Computed values

According to optB88-vdW//rev-vdW-DF2, the reaction Rh(C2H4)2(acac)(g) + 14 HCOOH(g) → Rh(s) + 23 CO(g) + 29/2 H2(g) + 7 H2O(g) (acac: acetylacetonate) (remark: this method missed its lab check, putting depositions too far uphill) has an electronic reaction energy of 24.01 eV, a reaction free energy with each gas at 1 bar (200 °C) of 0.00 eV, a reaction free energy with each gas at 1 bar (300 °C) of -4.12 eV and a reaction free energy with each gas at 1 bar (400 °C) of -8.25 eV.
According to r2SCAN+rVV10//rev-vdW-DF2, the reaction MoO2Cl2(g) + 3/2 Si2H6(g) → Mo(s) + SiCl2(g) + 2 SiO(g) + 9/2 H2(g) (remark: this method missed its lab check, putting depositions too far uphill) has an electronic reaction energy of 3.73 eV, a reaction free energy with each gas at 1 bar (200 °C) of 0.52 eV, a reaction free energy with each gas at 1 bar (300 °C) of -0.09 eV and a reaction free energy with each gas at 1 bar (400 °C) of -0.70 eV.
At the optB88-vdW//rev-vdW-DF2 level, the reaction RuCp2(g) + chd(g) → Ru(s) + C6H6(g) + 2 CpH(g) (chd: 1,3-cyclohexadiene) (remark: this method missed its lab check, putting depositions too far uphill) shows an electronic reaction energy of -0.26 eV, a reaction free energy with each gas at 1 bar (200 °C) of -1.17 eV, a reaction free energy with each gas at 1 bar (300 °C) of -1.35 eV and a reaction free energy with each gas at 1 bar (400 °C) of -1.52 eV.
According to r2SCAN+rVV10//rev-vdW-DF2, the reaction IrCp(CO)2(g) + 1/2 H2(g) → Ir(s) + CpH(g) + 2 CO(g) (remark: this method missed its lab check, putting depositions too far uphill) has an electronic reaction energy of 1.28 eV, a reaction free energy with each gas at 1 bar (200 °C) of 0.16 eV, a reaction free energy with each gas at 1 bar (300 °C) of -0.07 eV and a reaction free energy with each gas at 1 bar (400 °C) of -0.29 eV.
According to RPBE//rev-vdW-DF2, the reaction MoOCl4(g) + 5 SiH3N(CH3)2(g) → MoSi2(s) + 5 CH3NCH2(g) + 2 SiCl2(g) + SiO(g) + 10 H2(g) (remark: this method missed its lab check, putting depositions too far uphill) has an electronic reaction energy of 6.42 eV, a reaction free energy with each gas at 1 bar (200 °C) of -2.22 eV, a reaction free energy with each gas at 1 bar (300 °C) of -3.75 eV and a reaction free energy with each gas at 1 bar (400 °C) of -5.29 eV.
At the r2SCAN+rVV10//rev-vdW-DF2 level, the reaction Ni(acac)2(g) + 4 SiH2Cl2(g) → NiSi2(s) + 2 CH3C(O)CHCCH2(g) + 2 SiCl2(g) + H2(g) + 4 HCl(g) + 2 H2O(g) (acac: acetylacetonate) (remark: this method missed its lab check, putting depositions too far uphill) shows an electronic reaction energy of 9.21 eV, a reaction free energy with each gas at 1 bar (200 °C) of 4.48 eV, a reaction free energy with each gas at 1 bar (300 °C) of 3.56 eV and a reaction free energy with each gas at 1 bar (400 °C) of 2.64 eV.